* rubidium scandium sulfide RbScS₂ (R3̄m), with the lattice vectors of RbYS₂: PBEsol softest optical mode frequency at q = 0 (negative if unstable) 70.43 cm-1